Calculated properties

Q: What does HSE06 give for VNO (P2_1/c, no. 14)?
A: The computed Eg (direct) is 1.679 eV.